According to r²SCAN+rVV10, amorphous Hf77La18Ba5 oxide (remark: a learned potential made the glass) has a density of 8.46 g/cm³.